A Zn atom (bonded to 4 O; 3.60 Å from the defect) at an O vacancy holding one H (charge -1; as H on metal; the missing O was bonded to 1 In, 2 Ga and 1 Zn; nearest metals Ga at 1.7 Å, Ga at 1.7 Å, Zn at 1.9 Å, In at 2.6 Å and Ga at 3.2 Å) in amorphous phase of In-Ga-Zn-O with 1:3:6 cation stoichiometry was studied in HSE06 on r2SCAN geometries (remark: such values missed their lab check; a learned potential made the glass; metals trap two of the electrons, and in HSE06 such forms are almost never as stable as charge +1), where its quadrupole coupling C_Q of ⁶⁷Zn equals 48.5 MHz. Within r2SCAN meta-GGA, a Zn atom (bonded to 5 O; 3.98 Å from the defect) at an O vacancy (charge 0; the missing O was bonded to 2 In and 2 Zn; nearest metals Zn at 1.8 Å, In at 1.9 Å, Zn at 2.2 Å, In at 2.5 Å and In at 2.9 Å) in amorphous phase of In-Ga-Zn-O with 2:1:2 cation stoichiometry (remark: such values missed their lab check; a learned potential made the glass; it may ionize in a larger cell) is found to have a quadrupole coupling C_Q of ⁶⁷Zn of 11.5 MHz and a field-gradient asymmetry η of 0.52. Within r2SCAN meta-GGA, a Zn atom (bonded to 4 O; 2.55 Å from the defect) at an O vacancy (charge +2; the missing O was bonded to 2 In and 2 Zn; nearest metals Zn at 2.2 Å, In at 2.3 Å, In at 2.4 Å, Zn at 2.5 Å and Zn at 3.4 Å) in am-InGaZnO4 (remark: such values missed their lab check; a learned potential made the glass) is found to have a quadrupole coupling C_Q of ⁶⁷Zn of 27.7 MHz and a field-gradient asymmetry η of 0.49. A Zn atom (with a share of the trapped electrons; neighbours O at 2.02, 2.02 and 2.05 Å; nearest metal In at 2.71 Å; 1.7 Å from the defect) at an O vacancy (charge 0; the missing O was bonded to 2 In and 3 Zn; nearest metals Zn at 1.7 Å, In at 2.0 Å, Zn at 2.2 Å, Zn at 2.6 Å and In at 2.6 Å) in amorphous In-Zn oxide (In:Zn = 1:1) was studied in HSE06 on r2SCAN geometries (remark: such values missed their lab check; a learned potential made the glass), where its quadrupole coupling C_Q of ⁶⁷Zn equals 14.9 MHz and its field-gradient asymmetry η equals 0.67. Within LAK on r2SCAN geometries, a Zn atom (bonded to 3 O; to 4 O without the defect; 2.51 Å from the defect) at an O vacancy holding two H (charge +2; as one H on metal and a hydroxyl; the missing O was bonded to 1 In and 3 Zn; nearest metals Zn at 1.9 Å, Zn at 1.9 Å, In at 2.4 Å, Zn at 2.5 Å and Zn at 3.0 Å) in a-In-Zn-O (cation ratio In:Zn = 1:3) (remark: such values missed their lab check; a learned potential made the glass) is found to have a quadrupole coupling C_Q of ⁶⁷Zn of 49.3 MHz. A Zn atom (bonded to 4 O; 2.88 Å from the defect) at an O vacancy holding two H (charge 0; as two H on metals; the missing O was bonded to 4 Zn; nearest metals Zn at 1.7 Å, Zn at 1.8 Å, Zn at 2.8 Å, Zn at 2.9 Å and Zn at 3.7 Å) in a-Ga-Zn-O (cation ratio Ga:Zn = 1:5) was studied in HSE06 on r2SCAN geometries (remark: such values missed their lab check; a learned potential made the glass), where its quadrupole coupling C_Q of ⁶⁷Zn equals 38.4 MHz. A Zn atom (neighbours O at 1.90, 1.92, 1.99 and 2.13 Å; nearest metal Zn at 2.83 Å; 2.36 Å from the defect) at interstitial H (charge +1; as a hydroxyl; nearest metals Zn at 2.3 Å, Zn at 2.4 Å, Zn at 2.4 Å, Zn at 2.6 Å and Zn at 2.7 Å) in amorphous phase of In-Ga-Zn-O with 1:1:4 cation stoichiometry was studied in r2SCAN meta-GGA (remark: such values missed their lab check; a learned potential made the glass; includes a lasting rearrangement of the glass; the sign means little, as η is near 1), where its quadrupole coupling C_Q of ⁶⁷Zn equals 27.0 MHz and its field-gradient asymmetry η equals 0.92. A Zn atom (bonded to 4 O; 3.53 Å from the defect) at interstitial H (charge +1; as a hydroxyl; nearest metals Zn at 2.4 Å, In at 2.8 Å, Zn at 2.8 Å, Zn at 2.8 Å and In at 2.9 Å) in a-In-Zn-O (cation ratio In:Zn = 1:5) was studied in LAK on r2SCAN geometries (remark: such values missed their lab check; a learned potential made the glass; includes a lasting rearrangement of the glass), where its quadrupole coupling C_Q of ⁶⁷Zn equals 30.2 MHz. A Zn atom (bonded to 4 O; 3.93 Å from the defect) at interstitial H (charge +1; as a hydroxyl; nearest metals Zn at 2.4 Å, Zn at 2.6 Å, Zn at 2.6 Å, In at 2.7 Å and In at 2.8 Å) in a-In-Zn-O (cation ratio In:Zn = 1:2) was studied in HSE06 on r2SCAN geometries (remark: such values missed their lab check; a learned potential made the glass), where its quadrupole coupling C_Q of ⁶⁷Zn equals 25.5 MHz. Within r2SCAN meta-GGA, a Zn atom (bonded to 4 O; 3.22 Å from the defect) at interstitial H (charge -1; as a hydroxyl; nearest metals Zn at 2.5 Å, Zn at 2.7 Å, Zn at 2.8 Å, Ga at 2.9 Å and Ga at 3.0 Å) in amorphous Ga-Zn oxide (Ga:Zn = 1:2) (remark: such values missed their lab check; a learned potential made the glass; it may ionize in a larger cell; metals trap two of the electrons, and in HSE06 such forms are almost never as stable as charge +1) is found to have a quadrupole coupling C_Q of ⁶⁷Zn of 17.7 MHz and a field-gradient asymmetry η of 0.58. A Zn atom (bonded to 4 O; 3.56 Å from the defect) at interstitial H (charge +1; as a hydroxyl; nearest metals Ga at 2.4 Å, Zn at 2.5 Å, Zn at 2.6 Å, Zn at 3.1 Å and Ga at 3.2 Å) in amorphous phase of In-Ga-Zn-O with 5:1:3 cation stoichiometry was studied in r2SCAN meta-GGA (remark: such values missed their lab check; a learned potential made the glass; includes a lasting rearrangement of the glass), where its quadrupole coupling C_Q of ⁶⁷Zn equals 42.5 MHz and its field-gradient asymmetry η equals 0.65. A Zn atom (bonded to 4 O; 3.55 Å from the defect) at an O vacancy holding one H (charge -1; as H on metal; the missing O was bonded to 2 In and 2 Zn; nearest metals In at 1.7 Å, Zn at 1.9 Å, Zn at 2.0 Å, Zn at 2.6 Å and Zn at 3.3 Å) in amorphous phase of In-Ga-Zn-O with 1:1:2 cation stoichiometry was studied in LAK on r2SCAN geometries (remark: such values missed their lab check; a learned potential made the glass; it may ionize in a larger cell; metals trap two of the electrons, and in HSE06 such forms are almost never as stable as charge +1; includes a lasting rearrangement of the glass), where its quadrupole coupling C_Q of ⁶⁷Zn equals 12.8 MHz.